Computed values

When Fe₇Ni₅ in P4/mmm, no. 123 is calculated with DFT (r2SCAN), the net spin moment is 1.9 μB/atom.
We ran DFT (r2SCAN) on TbFeAl4 in Pmma (remark: 4f moments left out) and found that its net spin moment is 0.0 μB/atom.
We ran r2SCAN+rVV10 on Sn₃Se₄ in R3̄m, no. 166 and found that its net spin moment is 0.0 μB/atom.
We ran DFT (r2SCAN) on AgAsSe in Pbcn, no. 60 and found that its net spin moment is 0.0 μB/atom.